Simulation summary

When L12 CrPt3 (Pm-3m) (-1.5% biaxial strain parallel to (001)) is calculated with BEEF-vdW, the calculated bandgap is 0.00 eV.